Task: estimate the MACE-MPA-0 (machine-learned potential) result for monoclinic ordered In$_{0.5}$Ga$_{0.5}$AlO$_{3}$ in Cm.
Answer: heat of formation -2.5 eV per atom

Q: What does RPBE give for trigonal ScInGaN$_{3}$ in P3m1?
A: The electron effective mass m* is 0.39 m_e.